amorphous InGaZnO4 of low density (5.24 g/cm³), Zn atom (bonded to 5 O; to 4 O without the defect; 2.49 Å from the defect) at interstitial H (charge -1; as a hydroxyl; nearest metals Ga at 2.4 Å, Zn at 2.5 Å, Ga at 2.6 Å, Zn at 2.6 Å and Zn at 3.0 Å) by r2SCAN meta-GGA (remark: not checked against measurements; a learned potential made the glass; metals trap two of the electrons, and in HSE06 such forms are almost never as stable as charge +1; includes a lasting rearrangement of the glass; without the cell's charged background, about 0.2 eV higher per unit of positive charge; with the core hole its sign may differ) => ΔEB(Zn 1s, initial state) with respect to the pristine-film Zn average -0.76 eV, Zn 1s binding energy shift in the initial-state approximation, relative to the same atom without the defect -0.70 eV